DFT results

CPdZr$_{2}$ [Cmcm] | PBEsol | E$_{f}$ -0.8 eV atom⁻¹